Simulation summary

Within r2SCAN meta-GGA, hexagonal Ga3RuCo2Zr3 (P-62m) is found to have a volume-specific absorption cross-section σ_abs/V of a small sphere in H₂O (400–700 nm) of 9.5 μm²/μm³ and a volume-specific absorption cross-section σ_abs/V of a small sphere in H₂O (700–1350 nm) of 4.5 μm²/μm³.

Within r2SCAN meta-GGA, tetragonal PtRhYSi2 (I-4m2) is found to have a volume-specific absorption cross-section σ_abs/V of a small sphere in H₂O (400–700 nm) of 21 μm²/μm³ and a volume-specific absorption cross-section σ_abs/V of a small sphere in H₂O (700–1350 nm) of 4.6 μm²/μm³.

tetragonal InMo2Ti3 (P4/mmm) was studied in r2SCAN meta-GGA, where its volume-specific absorption cross-section σ_abs/V of a small sphere in H₂O (400–700 nm) equals 11 μm²/μm³ and its volume-specific absorption cross-section σ_abs/V of a small sphere in H₂O (700–1350 nm) equals 4.6 μm²/μm³.

Within r2SCAN meta-GGA, tetragonal BiCu4Sr2Sb3 (P-4m2) is found to have a volume-specific absorption cross-section σ_abs/V of a small sphere in H₂O (400–700 nm) of 12 μm²/μm³ and a volume-specific absorption cross-section σ_abs/V of a small sphere in H₂O (700–1350 nm) of 9.7 μm²/μm³.

orthorhombic Ag5Mg7Ba (Imm2) was studied in r2SCAN meta-GGA, where its volume-specific absorption cross-section σ_abs/V of a small sphere in H₂O (400–700 nm) equals 25 μm²/μm³ and its volume-specific absorption cross-section σ_abs/V of a small sphere in H₂O (700–1350 nm) equals 2.1 μm²/μm³.

Within r2SCAN meta-GGA, hexagonal FeZr3Sc3Sb2 (P-62m) is found to have a volume-specific absorption cross-section σ_abs/V of a small sphere in H₂O (400–700 nm) of 16 μm²/μm³ and a volume-specific absorption cross-section σ_abs/V of a small sphere in H₂O (700–1350 nm) of 5.2 μm²/μm³.

tetragonal Fe4NbSi2 (P4_2/mnm) was studied in r2SCAN meta-GGA, where its volume-specific absorption cross-section σ_abs/V of a small sphere in H₂O (400–700 nm) equals 13 μm²/μm³ and its volume-specific absorption cross-section σ_abs/V of a small sphere in H₂O (700–1350 nm) equals 4.6 μm²/μm³.

tetragonal CuPdHfSi2 (I-4m2) was studied in r2SCAN meta-GGA, where its volume-specific absorption cross-section σ_abs/V of a small sphere in H₂O (400–700 nm) equals 14 μm²/μm³ and its volume-specific absorption cross-section σ_abs/V of a small sphere in H₂O (700–1350 nm) equals 7.0 μm²/μm³.

tetragonal Sn4AgMg3Sr2 (P-4m2) was studied in r2SCAN meta-GGA, where its volume-specific absorption cross-section σ_abs/V of a small sphere in H₂O (400–700 nm) equals 13 μm²/μm³ and its volume-specific absorption cross-section σ_abs/V of a small sphere in H₂O (700–1350 nm) equals 7.9 μm²/μm³.

Within r2SCAN meta-GGA, tetragonal CoFe5 (P4/mmm) is found to have a volume-specific absorption cross-section σ_abs/V of a small sphere in H₂O (400–700 nm) of 14 μm²/μm³ and a volume-specific absorption cross-section σ_abs/V of a small sphere in H₂O (700–1350 nm) of 6.0 μm²/μm³.

orthorhombic ordered Mg1.5Zn0.5Ag (Cmmm) was studied in r2SCAN meta-GGA, where its volume-specific absorption cross-section σ_abs/V of a small sphere in H₂O (400–700 nm) equals 8.2 μm²/μm³ and its volume-specific absorption cross-section σ_abs/V of a small sphere in H₂O (700–1350 nm) equals 2.6 μm²/μm³.

Sc2C (P-31m) was studied in r2SCAN meta-GGA, where its volume-specific absorption cross-section σ_abs/V of a small sphere in H₂O (400–700 nm) equals 19 μm²/μm³ and its volume-specific absorption cross-section σ_abs/V of a small sphere in H₂O (700–1350 nm) equals 6.1 μm²/μm³.

tetragonal PtRh2Sc5 (I4/mcm) was studied in r2SCAN meta-GGA, where its volume-specific absorption cross-section σ_abs/V of a small sphere in H₂O (400–700 nm) equals 15 μm²/μm³ and its volume-specific absorption cross-section σ_abs/V of a small sphere in H₂O (700–1350 nm) equals 5.3 μm²/μm³.

orthorhombic InAgY (Pnma) was studied in r2SCAN meta-GGA, where its volume-specific absorption cross-section σ_abs/V of a small sphere in H₂O (400–700 nm) equals 23 μm²/μm³ and its volume-specific absorption cross-section σ_abs/V of a small sphere in H₂O (700–1350 nm) equals 6.8 μm²/μm³.

monoclinic Zr5Te (C2/m) was studied in r2SCAN meta-GGA, where its volume-specific absorption cross-section σ_abs/V of a small sphere in H₂O (400–700 nm) equals 15 μm²/μm³ and its volume-specific absorption cross-section σ_abs/V of a small sphere in H₂O (700–1350 nm) equals 4.4 μm²/μm³.

Within r2SCAN meta-GGA, monoclinic Ga2CuMg2 (C2/m) is found to have a volume-specific absorption cross-section σ_abs/V of a small sphere in H₂O (400–700 nm) of 11 μm²/μm³ and a volume-specific absorption cross-section σ_abs/V of a small sphere in H₂O (700–1350 nm) of 4.1 μm²/μm³.